{"formula": "bismuth telluride Bi8Te3", "sg": "R-3m", "case": "at 4 GPa", "xc": "r²SCAN", "(V − V0)/V0 [%]": -9.380}
{"formula": "Sn4Ge10SiC", "sg": "P1", "case": "-2.25% biaxial strain in the (001) plane", "xc": "GFN1-xTB (tight binding)", "energy difference ΔE with respect to the unstrained lattice [meV/atom]": 1.470, "mean biaxial stress (tension positive) [GPa]": -0.582}